Al2Cu6Ga2Ge2Hf [Immm] was studied in DFT (PBEsol), where its density equals 8.27 g/cm³ and its electronic density of states at the Fermi level N(E_F) equals 0.26 per eV per atom.
MgN2Ti [Pnma] was studied in DFT (r2SCAN), where its density equals 3.64 g/cm³, its decomposition energy (negative if stable) equals 36 meV per atom and its atomisation energy per atom equals 5.52 eV per atom.
Within r2SCAN+rVV10, SnO [P4/ncc] is found to have a density of 5.33 g/cm³, a decomposition energy (negative if stable) of 110 meV per atom and an atomisation energy per atom of 4.51 eV per atom. Experiment gives SnO (P4/nmm) a cohesive energy of 837.1 kJ/mol (atomisation enthalpy at 298 K). Experiment gives SnO (tetragonal, P4/nmm) a density of 6.45 g/cm³ (298 K).
Within DFT (r2SCAN), Mn6In2B [Fm-3m] is found to have a density of 6.92 g/cm³, a decomposition energy (negative if stable) of 32 meV per atom, an atomisation energy per atom of 3.47 eV per atom and an electronic density of states at the Fermi level N(E_F) of 0.37 per eV per atom.
Within DFT (r2SCAN), ordered Sn0.75Si0.25 [I-42d] is found to have a density of 5.15 g/cm³ and a decomposition energy (negative if stable) of 89 meV per atom.
Within DFT (r2SCAN), KCu3Se2 [P-3m1] is found to have a density of 4.23 g/cm³, a decomposition energy (negative if stable) of 36 meV per atom and an atomisation energy per atom of 3.44 eV per atom.
C2ReTi [P63/mmc] was studied in DFT (r2SCAN), where its density equals 10.78 g/cm³, its decomposition energy (negative if stable) equals 204 meV per atom, its atomisation energy per atom equals 7.14 eV per atom and its electronic density of states at the Fermi level N(E_F) equals 0.60 per eV per atom.
Tc8NiPd [Amm2] was studied in DFT (r2SCAN), where its density equals 11.36 g/cm³, its decomposition energy (negative if stable) equals 37 meV per atom, its atomisation energy per atom equals 5.93 eV per atom and its electronic density of states at the Fermi level N(E_F) equals 0.71 per eV per atom.
Within DFT (r2SCAN), CsGaSTe [C2/c] is found to have a density of 4.30 g/cm³, a decomposition energy (negative if stable) of -11 meV per atom and an atomisation energy per atom of 3.28 eV per atom.
Within DFT (r2SCAN), Mg2Na3NbO6 [C2/m] is found to have a density of 3.90 g/cm³, a decomposition energy (negative if stable) of 18 meV per atom and an atomisation energy per atom of 5.11 eV per atom.
Within DFT (r2SCAN), WFeIr2 [Cmcm] is found to have a density of 18.70 g/cm³, a decomposition energy (negative if stable) of 58 meV per atom, an atomisation energy per atom of 6.95 eV per atom and an electronic density of states at the Fermi level N(E_F) of 0.50 per eV per atom.
Zn4TiGe2SiN8 [P2] was studied in DFT (r2SCAN), where its density equals 5.49 g/cm³, its decomposition energy (negative if stable) equals 21 meV per atom and its atomisation energy per atom equals 4.47 eV per atom.